First-principles data

Zr₅Si₄ (P6₃/mcm), Si-site In (In_Si) (13-fold site), on 1 of 16 sublattice sites
functional: r2SCAN+SOC
average DOS within approximately ±0.4 eV of the Fermi level: 0.532 states/eV per atom

Pt3TeS4Se, P substituting for S (site 1 of 2) in a sheet, 1 in 16
functional: HSE06 hybrid DFT
theoretical max. energy gap near EF: 1.375 eV
theoretical HOMO-LUMO gap: 0.000 eV